Relaxed structures from a DFT study of interstitial Ga at the Frank partial of interstitial type in Si (Fd-3m)

They can include metastable forms and reference structures, such as a clean host or a free molecule. Learned potentials proposed many of the starting structures, and made any amorphous part.

The defect in the dipole's cell (GaSi624, charge -3), relaxed in r2SCAN:
625
Lattice="20.0514 -20.3168 -0.0005 20.2121 20.3168 -0.0013 0 0 15.3992" pbc="T T T"
Si 25.35 -12.417 0.021
Si 18.632 -9.756 0.019
Si 14.128 -9.102 0.004
Si 20.882 -9.027 0.039
Si 14.141 -6.721 0.042
Si 28.104 3.328 0.024
Si 25.587 6.804 0.029
Si 18.819 9.022 0.037
Si 21.07 9.77 0.015
Si 14.341 12.395 0.019
Si 25.364 -10.079 0.058
Si 27.653 -9.562 0.103
Si 27.647 -7.189 0.117
Si 20.907 -6.679 0.08
Si 29.923 -6.638 0.123
Si 23.184 -6.02 0.1
Si 16.375 -5.872 0.067
Si 23.227 -3.652 0.138
Si 16.395 -3.498 0.118
Si 11.812 -2.792 0.12
Si 18.672 -2.73 0.128
Si 21.06 2.747 0.116
Si 23.335 3.522 0.105
Si 16.473 3.606 0.138
Si 23.36 5.907 0.059
Si 16.517 5.98 0.098
Si 9.784 6.545 0.132
Si 18.797 6.669 0.076
Si 12.053 7.122 0.118
Si 12.052 9.497 0.1
Si 14.332 10.05 0.057
Si 29.929 -4.266 0.155
Si 25.51 -2.987 0.162
Si 18.732 -0.361 0.191
Si 21.007 0.375 0.19
Si 14.185 2.895 0.168
Si 9.763 4.153 0.177
Si 25.513 -0.583 0.302
Si 14.191 0.481 0.282
Si 11.93 -0.288 0.427
Si 29.309 1.363 0.427
Si 27.857 -0.438 0.512
Si 8.294 -1.334 1.47
Si 6.005 -1.135 1.595
Si 33.457 1.198 1.557
Si 19.707 -19.144 1.749
Si 35.741 -1.903 1.725
Si 33.61 -1.066 1.664
Si 5.942 1.125 1.65
Si 3.829 1.95 1.737
Si 37.769 1.985 1.732
Si 22.067 18.35 1.729
Si 19.916 19.161 1.748
Si 17.544 -15.987 1.838
Si 6.402 -4.759 1.84
Si 8.521 -3.625 1.843
Si 31.181 1.641 1.828
Si 22.133 16.008 1.833
Si 24.112 -16.07 1.869
Si 19.742 -15.205 1.855
Si 26.441 -13.268 1.945
Si 13.1 -13.101 1.885
Si 19.738 -12.874 1.899
Si 15.278 -12.17 1.898
Si 21.976 -12.158 1.92
Si 15.273 -9.819 1.933
Si 10.807 -9.528 1.898
Si 10.868 -7.16 1.891
Si 33.311 -4.731 1.889
Si 35.599 -4.219 1.863
Si 6.359 4.727 1.899
Si 33.382 4.906 1.866
Si 28.85 7.27 1.901
Si 22.223 9.029 1.942
Si 28.893 9.634 1.899
Si 24.45 9.89 1.922
Si 17.715 12.157 1.916
Si 24.455 12.25 1.885
Si 19.951 12.885 1.895
Si 26.638 13.232 1.866
Si 13.251 13.254 1.942
Si 19.936 15.219 1.851
Si 28.745 -10.47 2.032
Si 21.997 -9.825 1.962
Si 24.276 -9.215 1.987
Si 17.502 -8.993 1.951
Si 31.011 -7.548 2.04
Si 24.299 -6.858 2.024
Si 17.52 -6.634 1.991
Si 26.582 -6.259 2.05
Si 12.981 -5.994 1.975
Si 19.782 -5.878 2.009
Si 12.983 -3.568 2.038
Si 19.823 -3.514 2.049
Si 24.536 2.747 1.999
Si 19.914 3.528 2.043
Si 26.789 3.649 1.976
Si 31.247 3.934 1.988
Si 19.945 5.893 2.002
Si 26.74 6.067 1.956
Si 13.124 6.195 2.047
Si 22.209 6.664 1.982
Si 15.404 6.822 2.02
Si 8.697 7.473 2.043
Si 15.425 9.186 1.983
Si 17.701 9.819 1.958
Si 10.966 10.402 2.031
Si 26.62 -3.864 2.09
Si 22.111 -2.799 2.064
Si 15.24 -2.718 2.051
Si 22.158 -0.415 2.117
Si 17.59 0.428 2.123
Si 17.623 2.803 2.065
Si 10.802 3.149 2.137
Si 13.084 3.792 2.083
Si 28.942 -3.39 2.198
Si 15.324 -0.328 2.179
Si 24.431 0.338 2.179
Si 10.883 0.717 2.429
Si 28.87 -1.064 2.578
Si 8.824 -0.065 3.333
Si 5.024 -1.925 3.542
Si 30.814 0.039 3.465
Si 34.55 1.96 3.495
Si 32.514 -1.585 3.632
Si 2.866 -1.16 3.643
Si 36.786 -1.13 3.648
Si 36.719 1.188 3.628
Si 7.145 1.594 3.57
Si 20.733 -18.345 3.675
Si 2.822 1.153 3.66
Si 18.881 18.364 3.668
Si 20.82 -16.004 3.775
Si 23.039 -15.273 3.797
Si 16.47 -15.214 3.78
Si 23.07 -12.961 3.842
Si 16.42 -12.887 3.818
Si 18.635 -12.094 3.831
Si 11.952 -10.174 3.832
Si 7.593 -7.684 3.803
Si 9.719 -6.515 3.809
Si 5.195 -4.212 3.756
Si 9.746 -4.133 3.794
Si 32.246 -3.886 3.827
Si 7.448 3.874 3.82
Si 34.518 4.254 3.78
Si 29.983 6.667 3.849
Si 32.117 7.792 3.814
Si 27.749 10.277 3.829
Si 21.069 12.112 3.823
Si 23.284 12.921 3.807
Si 16.618 12.966 3.835
Si 23.236 15.244 3.764
Si 16.632 15.284 3.786
Si 18.85 16.018 3.769
Si 25.352 -12.414 3.871
Si 25.369 -10.075 3.91
Si 18.639 -9.752 3.872
Si 14.109 -9.119 3.862
Si 20.889 -9.018 3.891
Si 14.134 -6.733 3.9
Si 20.917 -6.668 3.93
Si 23.196 -5.995 3.949
Si 16.37 -5.877 3.92
Ga 27.931 2.786 3.928
Si 23.373 3.514 3.943
Si 29.934 4.325 3.853
Si 23.365 5.9 3.907
Si 16.518 5.98 3.947
Si 18.798 6.668 3.924
Si 25.591 6.791 3.89
Si 18.82 9.021 3.885
Si 25.604 9.182 3.855
Si 21.071 9.769 3.864
Si 14.334 10.049 3.906
Si 14.342 12.394 3.867
Si 27.657 -9.556 3.955
Si 27.661 -7.182 3.974
Si 29.945 -6.668 4.01
Si 23.244 -3.622 3.987
Si 16.393 -3.5 3.97
Si 25.525 -2.925 4.013
Si 11.811 -2.791 3.973
Si 18.67 -2.731 3.977
Si 18.733 -0.36 4.038
Si 21.011 0.374 4.033
Si 21.083 2.748 3.965
Si 14.186 2.894 4.016
Si 16.473 3.605 3.987
Si 9.764 4.152 4.027
Si 9.786 6.544 3.982
Si 12.054 7.121 3.97
Si 12.054 9.496 3.954
Si 29.966 -4.309 4.084
Si 25.545 -0.512 4.128
Si 14.19 0.48 4.131
Si 11.928 -0.288 4.277
Si 27.814 0.214 4.259
Si 8.29 -1.331 5.322
Si 6.002 -1.133 5.445
Si 33.636 1.171 5.444
Si 31.341 1.367 5.387
Si 33.731 -1.094 5.539
Si 5.94 1.126 5.499
Si 19.702 -19.144 5.588
Si 35.832 -1.939 5.597
Si 3.827 1.95 5.585
Si 37.762 1.986 5.563
Si 22.06 18.353 5.574
Si 19.907 19.16 5.591
Si 24.113 -16.07 5.718
Si 17.558 -15.987 5.695
Si 19.753 -15.204 5.709
Si 13.066 -13.177 5.728
Si 15.249 -12.207 5.745
Si 10.87 -7.164 5.746
Si 6.402 -4.755 5.693
Si 33.335 -4.742 5.747
Si 35.626 -4.243 5.72
Si 8.521 -3.622 5.697
Si 31.18 3.691 5.694
Si 6.36 4.727 5.748
Si 33.301 4.809 5.708
Si 24.455 12.25 5.738
Si 19.951 12.885 5.742
Si 26.636 13.237 5.723
Si 19.936 15.218 5.697
Si 22.131 16.011 5.68
Si 26.442 -13.268 5.794
Si 19.746 -12.871 5.75
Si 21.982 -12.152 5.77
Si 15.259 -9.847 5.782
Si 22.005 -9.818 5.812
Si 10.795 -9.53 5.755
Si 24.283 -9.201 5.835
Si 17.491 -9.006 5.8
Si 17.515 -6.644 5.84
Si 12.977 -5.992 5.828
Si 26.73 6.023 5.823
Si 22.208 6.659 5.829
Si 28.807 7.271 5.766
Si 22.222 9.026 5.792
Si 15.427 9.185 5.833
Si 28.885 9.631 5.764
Si 17.701 9.819 5.806
Si 24.447 9.89 5.776
Si 17.715 12.157 5.763
Si 13.262 13.246 5.798
Si 28.748 -10.468 5.883
Si 31.024 -7.564 5.913
Si 24.308 -6.839 5.87
Si 26.591 -6.231 5.895
Si 19.779 -5.882 5.857
Si 26.626 -3.826 5.929
Si 12.983 -3.567 5.889
Si 19.819 -3.518 5.898
Si 22.105 -2.798 5.912
Si 15.238 -2.717 5.901
Si 24.488 2.738 5.906
Si 17.625 2.803 5.911
Si 19.916 3.526 5.888
Si 26.732 3.582 5.877
Si 13.087 3.79 5.932
Si 19.944 5.891 5.851
Si 13.127 6.19 5.895
Si 15.406 6.821 5.869
Si 8.698 7.474 5.892
Si 10.973 10.39 5.893
Si 28.91 -3.208 5.993
Si 22.143 -0.42 5.968
Si 15.323 -0.328 6.028
Si 24.407 0.337 6.013
Si 17.588 0.429 5.969
Si 10.803 3.148 5.986
Si 28.811 -0.773 6.267
Si 10.884 0.717 6.279
Si 8.822 -0.061 7.182
Si 30.83 0.069 7.215
Si 5.016 -1.92 7.391
Si 32.518 -1.58 7.45
Si 7.14 1.594 7.42
Si 34.631 1.958 7.39
Si 20.728 -18.345 7.52
Si 2.855 -1.159 7.493
Si 36.828 -1.135 7.521
Si 2.817 1.153 7.506
Si 36.782 1.181 7.495
Si 18.913 18.358 7.533
Si 20.828 -16.004 7.626
Si 23.045 -15.272 7.647
Si 16.462 -15.213 7.623
Si 5.191 -4.206 7.606
Si 9.752 -4.132 7.644
Si 29.947 4.189 7.64
Si 34.507 4.25 7.614
Si 32.098 7.754 7.649
Si 23.232 15.25 7.612
Si 16.647 15.272 7.646
Si 18.862 16.013 7.623
Si 23.074 -12.959 7.691
Si 16.418 -12.889 7.662
Si 25.356 -12.408 7.719
Si 18.634 -12.093 7.678
Si 11.945 -10.201 7.673
Si 18.64 -9.752 7.719
Si 14.099 -9.132 7.707
Si 20.891 -9.014 7.739
Si 7.596 -7.681 7.656
Si 14.132 -6.742 7.746
Si 9.717 -6.511 7.658
Si 32.248 -3.876 7.665
Si 7.446 3.873 7.669
Si 29.975 6.58 7.655
Si 25.577 6.78 7.735
Si 18.819 9.021 7.735
Si 25.602 9.176 7.705
Si 21.068 9.768 7.713
Si 27.738 10.281 7.682
Si 21.067 12.112 7.672
Si 14.35 12.389 7.721
Si 23.278 12.928 7.653
Si 16.627 12.956 7.69
Si 25.373 -10.067 7.757
Si 27.661 -9.547 7.801
Si 27.66 -7.167 7.815
Si 20.92 -6.664 7.778
Si 29.93 -6.6 7.831
Si 23.2 -5.985 7.796
Si 16.365 -5.882 7.768
Si 23.245 -3.61 7.835
Si 16.39 -3.505 7.818
Si 11.812 -2.786 7.823
Si 18.664 -2.735 7.825
Si 21.049 2.744 7.829
Si 27.886 2.82 7.81
Si 23.32 3.514 7.813
Si 16.479 3.606 7.837
Si 23.349 5.897 7.764
Si 16.519 5.98 7.797
Si 9.786 6.541 7.831
Si 18.798 6.668 7.774
Si 12.057 7.108 7.82
Si 12.06 9.478 7.804
Si 14.337 10.044 7.758
Si 29.942 -4.205 7.875
Si 25.531 -2.908 7.86
Si 18.721 -0.364 7.887
Si 20.99 0.371 7.881
Si 14.19 2.895 7.867
Si 9.762 4.15 7.876
Si 25.519 -0.485 7.97
Si 14.194 0.483 7.982
Si 11.933 -0.285 8.128
Si 27.777 0.282 8.105
Si 8.288 -1.329 9.168
Si 31.363 1.376 9.151
Si 5.999 -1.132 9.294
Si 33.65 1.161 9.292
Si 19.725 -19.145 9.449
Si 35.817 -1.939 9.443
Si 33.707 -1.104 9.384
Si 5.934 1.127 9.35
Si 3.818 1.949 9.436
Si 37.792 1.987 9.432
Si 22.067 18.352 9.436
Si 17.559 -15.986 9.536
Si 6.4 -4.748 9.54
Si 8.52 -3.618 9.542
Si 31.175 3.676 9.54
Si 33.293 4.81 9.539
Si 22.135 16.011 9.534
Si 19.917 19.16 9.459
Si 24.114 -16.071 9.569
Si 19.753 -15.202 9.554
Si 26.441 -13.269 9.643
Si 13.063 -13.178 9.565
Si 19.747 -12.871 9.596
Si 15.247 -12.208 9.587
Si 21.983 -12.152 9.618
Si 15.257 -9.849 9.625
Si 10.795 -9.536 9.591
Si 17.489 -9.008 9.646
Si 10.874 -7.169 9.586
Si 33.33 -4.737 9.593
Si 35.624 -4.245 9.566
Si 6.36 4.726 9.598
Si 28.825 7.233 9.586
Si 22.217 9.029 9.643
Si 28.898 9.603 9.589
Si 24.438 9.903 9.613
Si 17.718 12.153 9.619
Si 24.45 12.26 9.58
Si 19.953 12.883 9.595
Si 13.259 13.249 9.643
Si 26.631 13.246 9.566
Si 19.941 15.216 9.553
Si 28.746 -10.47 9.727
Si 22.005 -9.818 9.659
Si 24.283 -9.201 9.683
Si 31.017 -7.558 9.72
Si 24.305 -6.839 9.717
Si 17.513 -6.646 9.687
Si 26.589 -6.232 9.741
Si 12.978 -5.992 9.671
Si 19.775 -5.885 9.705
Si 12.986 -3.567 9.735
Si 19.813 -3.522 9.746
Si 24.483 2.728 9.744
Si 26.738 3.587 9.73
Si 19.94 5.892 9.705
Si 26.73 6.029 9.663
Si 13.127 6.188 9.749
Si 22.202 6.662 9.684
Si 15.406 6.82 9.72
Si 8.697 7.472 9.739
Si 15.427 9.183 9.685
Si 17.702 9.816 9.659
Si 10.97 10.393 9.721
Si 26.623 -3.826 9.771
Si 28.902 -3.187 9.822
Si 22.098 -2.802 9.761
Si 15.24 -2.717 9.75
Si 22.118 -0.425 9.813
Si 17.591 0.428 9.825
Si 17.62 2.802 9.77
Si 10.802 3.148 9.836
Si 19.908 3.527 9.753
Si 13.085 3.789 9.783
Si 15.326 -0.328 9.88
Si 24.373 0.329 9.859
Si 28.795 -0.733 10.108
Si 10.883 0.717 10.128
Si 8.822 -0.062 11.03
Si 30.831 0.112 10.993
Si 5.023 -1.92 11.245
Si 34.629 1.959 11.239
Si 32.483 -1.573 11.296
Si 2.865 -1.158 11.35
Si 36.778 1.18 11.345
Si 7.142 1.595 11.268
Si 20.729 -18.346 11.386
Si 36.799 -1.137 11.377
Si 2.818 1.154 11.366
Si 34.509 4.255 11.446
Si 18.891 18.359 11.389
Si 20.822 -16.004 11.476
Si 23.041 -15.275 11.496
Si 16.464 -15.212 11.461
Si 23.069 -12.963 11.54
Si 16.42 -12.888 11.503
Si 18.634 -12.095 11.523
Si 11.95 -10.192 11.511
Si 7.597 -7.682 11.489
Si 9.718 -6.509 11.494
Si 5.193 -4.207 11.457
Si 9.75 -4.131 11.487
Si 32.238 -3.878 11.51
Si 7.447 3.874 11.52
Si 29.963 4.199 11.495
Si 29.988 6.589 11.494
Si 32.108 7.765 11.488
Si 25.597 9.2 11.535
Si 27.746 10.279 11.503
Si 21.068 12.114 11.525
Si 23.281 12.927 11.504
Si 16.622 12.959 11.541
Si 23.235 15.248 11.465
Si 16.642 15.275 11.496
Si 18.858 16.013 11.473
Si 25.351 -12.416 11.568
Si 25.365 -10.078 11.604
Si 18.637 -9.754 11.565
Si 27.653 -9.561 11.647
Si 14.103 -9.127 11.55
Si 20.887 -9.02 11.586
Si 14.135 -6.737 11.59
Si 20.913 -6.67 11.625
Si 29.928 -6.653 11.645
Si 23.191 -5.999 11.645
Si 16.369 -5.879 11.615
Si 23.356 5.904 11.613
Si 16.516 5.98 11.649
Si 18.796 6.67 11.627
Si 25.571 6.817 11.564
Si 18.818 9.022 11.588
Si 12.053 9.495 11.649
Si 21.067 9.771 11.565
Si 14.334 10.048 11.607
Si 14.344 12.393 11.57
Si 27.649 -7.188 11.658
Si 29.943 -4.287 11.659
Si 23.232 -3.624 11.682
Si 16.393 -3.502 11.667
Si 25.516 -2.94 11.707
Si 11.812 -2.787 11.668
Si 18.669 -2.733 11.677
Si 18.732 -0.362 11.744
Si 21.01 0.372 11.746
Si 21.072 2.745 11.682
Si 27.915 2.805 11.651
Si 14.183 2.894 11.718
Si 23.358 3.517 11.676
Si 16.468 3.606 11.688
Si 9.763 4.151 11.726
Si 9.785 6.544 11.681
Si 12.054 7.12 11.668
Si 25.471 -0.516 11.803
Si 14.192 0.481 11.831
Si 27.703 0.227 11.945
Si 11.931 -0.286 11.976
Si 31.363 1.415 12.938
Si 8.294 -1.332 13.019
Si 6.006 -1.133 13.146
Si 33.639 1.166 13.135
Si 33.65 -1.097 13.248
Si 5.942 1.127 13.202
Si 19.701 -19.144 13.308
Si 35.772 -1.93 13.301
Si 3.829 1.95 13.289
Si 37.76 1.986 13.296
Si 22.064 18.352 13.284
Si 19.912 19.161 13.306
Si 24.112 -16.069 13.419
Si 17.545 -15.987 13.385
Si 19.742 -15.208 13.403
Si 13.079 -13.156 13.405
Si 19.735 -12.878 13.447
Si 15.261 -12.198 13.431
Si 10.805 -9.523 13.431
Si 10.871 -7.158 13.428
Si 6.404 -4.757 13.388
Si 33.322 -4.734 13.44
Si 35.615 -4.24 13.415
Si 8.522 -3.623 13.39
Si 31.21 3.718 13.399
Si 6.36 4.727 13.448
Si 33.322 4.832 13.375
Si 28.85 7.272 13.424
Si 28.897 9.634 13.424
Si 24.454 12.255 13.431
Si 19.951 12.885 13.446
Si 26.639 13.234 13.411
Si 19.936 15.218 13.404
Si 22.132 16.01 13.385
Si 26.44 -13.267 13.493
Si 21.971 -12.166 13.468
Si 15.264 -9.839 13.471
Si 21.989 -9.835 13.509
Si 24.264 -9.23 13.532
Si 17.495 -9.003 13.494
Si 17.517 -6.641 13.536
Si 12.981 -5.99 13.517
Si 26.779 3.69 13.513
Si 26.733 6.103 13.482
Si 22.204 6.667 13.533
Si 22.22 9.032 13.491
Si 15.425 9.186 13.535
Si 17.7 9.82 13.51
Si 24.445 9.898 13.465
Si 17.714 12.158 13.47
Si 13.252 13.252 13.492
Si 28.744 -10.468 13.578
Si 31.009 -7.543 13.578
Si 24.275 -6.879 13.566
Si 26.551 -6.294 13.59
Si 19.781 -5.882 13.556
Si 26.574 -3.915 13.614
Si 12.984 -3.566 13.582
Si 19.821 -3.517 13.597
Si 28.867 -3.411 13.592
Si 22.111 -2.801 13.617
Si 15.24 -2.717 13.599
Si 24.535 2.741 13.612
Si 17.617 2.802 13.613
Si 19.903 3.528 13.593
Si 13.083 3.792 13.633
Si 19.941 5.893 13.553
Si 13.124 6.194 13.597
Si 15.404 6.823 13.57
Si 8.697 7.474 13.59
Si 10.965 10.404 13.575
Si 22.158 -0.418 13.681
Si 15.324 -0.328 13.728
Si 24.437 0.329 13.739
Si 17.589 0.428 13.674
Si 10.801 3.149 13.687
Si 28.694 -1.074 13.775
Si 10.884 0.717 13.978
Si 30.623 -0.075 14.505
Si 8.826 -0.065 14.881
Si 5.025 -1.924 15.092
Si 32.387 -1.556 15.15
Si 7.147 1.594 15.12
Si 34.562 1.967 15.104
Si 20.733 -18.346 15.23
Si 2.867 -1.16 15.196
Si 36.794 -1.13 15.216
Si 2.821 1.153 15.212
Si 36.726 1.185 15.208
Si 18.886 18.363 15.233
Si 20.818 -16.004 15.325
Si 23.038 -15.274 15.347
Si 16.456 -15.212 15.315
Si 7.597 -7.687 15.343
Si 9.722 -6.516 15.349
Si 5.195 -4.212 15.305
Si 9.749 -4.135 15.339
Si 34.496 4.266 15.306
Si 32.185 7.852 15.344
Si 23.236 15.245 15.314
Si 16.632 15.285 15.349
Si 18.851 16.017 15.323
Si 23.067 -12.963 15.391
Si 16.412 -12.886 15.36
Si 18.628 -12.097 15.376
Si 11.973 -10.131 15.364
Si 32.222 -3.875 15.353
Si 7.447 3.875 15.37
Si 30.151 4.473 15.379
Si 30.07 6.781 15.351
Si 25.603 9.192 15.391
Si 27.754 10.271 15.362
Si 21.069 12.113 15.374
Si 23.284 12.922 15.355
Si 16.618 12.966 15.391
